Q: What does optPBE-vdW give for Y<sub>2</sub>CoNi<sub>3</sub>Si<sub>3</sub>Ge in P-4m2?
A: The net spin moment is 0.07 Bohr magnetons per atom.

Task: estimate the PBEsol result for NpOS (100) in P4/nmm (7.5 Å film).
Answer: net spin moment 1.00 Bohr magnetons per atom

Task: estimate the optB88-vdW result for Sr<sub>2</sub>MnO<sub>3</sub>F (100) in P4/nmm (9.5 Å film) (remark: not the ground state).
Answer: net spin moment 0.57 Bohr magnetons per atom

Task: estimate the PBEsol result for CrIrAl<sub>2</sub> (110) in Fm-3m (8.5 Å film).
Answer: net spin moment 0.83 Bohr magnetons per atom

Task: estimate the r2SCAN result for a (001)-oriented F6 Na1 Rh1 surface in Fm3̄m, no. 225 (film thickness 4.2 Å).
Answer: net spin moment 0.25 Bohr magnetons per atom

Q: What does r2SCAN give for Fe<sub>4</sub>PtPd<sub>2</sub>Ni<sub>3</sub> in P4mm?
A: The net spin moment is 1.53 Bohr magnetons per atom.

Q: What does HISS give for GdPd<sub>2</sub>Si in Pnma?
A: The net spin moment is 1.79 Bohr magnetons per atom.

Q: What does HISS give for a slab model of the (110) surface of Ni<sub>4</sub>Zn (about 12 Å thick ({210} on the underlying cubic axes), with Pt for the outermost Ni)?
A: The net spin moment is 0.55 Bohr magnetons per atom.